{"compound": "CoV2Se4", "space_group": "C2/m, no. 12", "method": "r²SCAN", "D_calc [g/cc]": 5.99, "energy above the convex hull of competing phases [meV per atom]": 19, "atomisation energy per atom [eV per atom]": 4.25}
{"compound": "Cu3PSe4 (copper selenophosphate)", "space_group": "Pmn2_1, no. 31", "method": "r²SCAN+rVV10", "D_calc [g/cc]": 5.55, "energy above the convex hull of competing phases [meV per atom]": -20, "atomisation energy per atom [eV per atom]": 3.54}
{"compound": "FeCo3Al2", "space_group": "P4/mmm, no. 123", "method": "r²SCAN", "D_calc [g/cc]": 6.95, "energy above the convex hull of competing phases [meV per atom]": 22, "atomisation energy per atom [eV per atom]": 4.76, "density of states at the Fermi level [per eV per atom]": 0.22}
{"compound": "neodymium orthoferrite (NdFeO3)", "method": "r²SCAN+U", "D_calc [g/cc]": 6.90, "energy above the convex hull of competing phases [meV per atom]": -37, "observed": "density 7.01 g/cm³ (orthorhombic)"}
{"compound": "Ti2Nb5", "space_group": "I4/mmm, no. 139", "method": "r²SCAN", "D_calc [g/cc]": 7.44, "energy above the convex hull of competing phases [meV per atom]": 29, "atomisation energy per atom [eV per atom]": 5.90, "density of states at the Fermi level [per eV per atom]": 1.48}
{"compound": "HfTeO5", "space_group": "C2/c, no. 15", "method": "r²SCAN", "D_calc [g/cc]": 7.34, "energy above the convex hull of competing phases [meV per atom]": -24, "atomisation energy per atom [eV per atom]": 5.45}
{"compound": "Ga2SnTe", "space_group": "I-42d, no. 122", "method": "r²SCAN+rVV10", "D_calc [g/cc]": 5.42, "energy above the convex hull of competing phases [meV per atom]": 41, "atomisation energy per atom [eV per atom]": 3.15}
{"compound": "Y3SnC", "space_group": "Pm-3m", "method": "r²SCAN+rVV10", "D_calc [g/cc]": 5.71, "energy above the convex hull of competing phases [meV per atom]": -38, "atomisation energy per atom [eV per atom]": 5.65, "density of states at the Fermi level [per eV per atom]": 0.43}
{"compound": "rhombohedral Bi2Te3", "space_group": "R-3m", "method": "r²SCAN", "D_calc [g/cc]": 7.28, "energy above the convex hull of competing phases [meV per atom]": -64, "atomisation energy per atom [eV per atom]": 2.55, "observed": "density 7.73 g/cm³ (tetradymite), cohesive energy 2.34 eV per atom (heats of formation)"}
{"compound": "LiPd5", "space_group": "C2/m", "method": "r²SCAN", "D_calc [g/cc]": 10.26, "energy above the convex hull of competing phases [meV per atom]": 40, "atomisation energy per atom [eV per atom]": 3.84, "density of states at the Fermi level [per eV per atom]": 1.09}
{"compound": "La5Sn3", "space_group": "P6_3/mcm, no. 193", "method": "r²SCAN+rVV10", "D_calc [g/cc]": 6.37, "energy above the convex hull of competing phases [meV per atom]": -2, "atomisation energy per atom [eV per atom]": 4.78, "density of states at the Fermi level [per eV per atom]": 0.56}
{"compound": "FeZn2", "space_group": "I4/mmm", "method": "r²SCAN", "D_calc [g/cc]": 7.91, "energy above the convex hull of competing phases [meV per atom]": 12, "atomisation energy per atom [eV per atom]": 2.54, "density of states at the Fermi level [per eV per atom]": 0.38}
{"compound": "TcIr4", "space_group": "I4/m", "method": "revTPSS", "D_calc [g/cc]": 20.60, "density of states at the Fermi level [per eV per atom]": 0.84}
{"compound": "Sr4V4O11", "space_group": "C2, no. 5", "method": "r²SCAN", "D_calc [g/cc]": 4.93, "energy above the convex hull of competing phases [meV per atom]": -1, "atomisation energy per atom [eV per atom]": 5.97}
{"compound": "AlGeTe3", "space_group": "R-3, no. 148", "method": "r²SCAN+rVV10", "D_calc [g/cc]": 5.43, "energy above the convex hull of competing phases [meV per atom]": -6, "atomisation energy per atom [eV per atom]": 3.36}
{"compound": "BaAg2O2", "space_group": "I41/amd", "method": "r²SCAN", "D_calc [g/cc]": 6.88, "energy above the convex hull of competing phases [meV per atom]": 16, "atomisation energy per atom [eV per atom]": 3.96}
{"compound": "titanite-type CaAlSiO4F", "method": "r²SCAN", "D_calc [g/cc]": 3.44, "energy above the convex hull of competing phases [meV per atom]": -1, "atomisation energy per atom [eV per atom]": 6.26}
{"compound": "AuGaSe2", "space_group": "Cc, no. 9", "method": "rev-vdW-DF2", "D_calc [g/cc]": 7.27}
{"compound": "Hf2ZrN4", "space_group": "Pnma, no. 62", "method": "r²SCAN", "D_calc [g/cc]": 9.78, "energy above the convex hull of competing phases [meV per atom]": -9, "atomisation energy per atom [eV per atom]": 7.23}
{"compound": "Cs3MnH5", "space_group": "I4/mcm, no. 140", "method": "r²SCAN", "D_calc [g/cc]": 3.49, "energy above the convex hull of competing phases [meV per atom]": -28, "atomisation energy per atom [eV per atom]": 2.14}
{"compound": "Na3SiTe3", "space_group": "P2_1/c, no. 14", "method": "r²SCAN", "D_calc [g/cc]": 3.65, "energy above the convex hull of competing phases [meV per atom]": 2, "atomisation energy per atom [eV per atom]": 2.93, "observed": "density 3.7 g/cm³ (K6Sn2Te6 type, direct density measurement)"}
{"compound": "Pb5Ti5O14", "space_group": "P1, no. 1", "method": "r²SCAN+U", "D_calc [g/cc]": 7.41, "energy above the convex hull of competing phases [meV per atom]": 108}
{"compound": "Ba2V3O9", "space_group": "P2_1, no. 4", "method": "r²SCAN+U", "D_calc [g/cc]": 4.54, "energy above the convex hull of competing phases [meV per atom]": -1}
{"compound": "HfReSi", "space_group": "P-62m, no. 189", "method": "r²SCAN", "D_calc [g/cc]": 13.89, "energy above the convex hull of competing phases [meV per atom]": -226, "atomisation energy per atom [eV per atom]": 7.03, "density of states at the Fermi level [per eV per atom]": 0.22}
{"compound": "AgFeCl5", "space_group": "C2/c, no. 15", "method": "r²SCAN+rVV10", "D_calc [g/cc]": 3.10, "energy above the convex hull of competing phases [meV per atom]": 45, "atomisation energy per atom [eV per atom]": 2.93}
{"compound": "MoFe2B4", "space_group": "Immm", "method": "r²SCAN", "D_calc [g/cc]": 7.12, "energy above the convex hull of competing phases [meV per atom]": 30, "atomisation energy per atom [eV per atom]": 5.97, "density of states at the Fermi level [per eV per atom]": 0.31}
{"compound": "Fe9Ir3B4", "space_group": "Pm, no. 6", "method": "r²SCAN", "D_calc [g/cc]": 11.03, "energy above the convex hull of competing phases [meV per atom]": 44, "atomisation energy per atom [eV per atom]": 5.69, "density of states at the Fermi level [per eV per atom]": 0.50}
{"compound": "Ta3Mo3N4", "space_group": "P4mm, no. 99", "method": "r²SCAN+rVV10", "D_calc [g/cc]": 12.80, "energy above the convex hull of competing phases [meV per atom]": 56, "atomisation energy per atom [eV per atom]": 7.15, "density of states at the Fermi level [per eV per atom]": 0.30}
{"compound": "ScAu4In", "space_group": "F-43m, no. 216", "method": "r²SCAN", "D_calc [g/cc]": 13.48, "energy above the convex hull of competing phases [meV per atom]": 234, "atomisation energy per atom [eV per atom]": 3.67, "density of states at the Fermi level [per eV per atom]": 0.14}
{"compound": "NaZn2GaTe4", "space_group": "I-42m, no. 121", "method": "r²SCAN+rVV10", "D_calc [g/cc]": 4.96, "energy above the convex hull of competing phases [meV per atom]": 59, "atomisation energy per atom [eV per atom]": 2.75}
{"compound": "TiWO4", "space_group": "I41/amd", "method": "r²SCAN+U", "D_calc [g/cc]": 8.43, "energy above the convex hull of competing phases [meV per atom]": 127}
{"compound": "HfVMo", "space_group": "Imma", "method": "r²SCAN", "D_calc [g/cc]": 10.62, "energy above the convex hull of competing phases [meV per atom]": -15, "atomisation energy per atom [eV per atom]": 5.70, "density of states at the Fermi level [per eV per atom]": 1.11}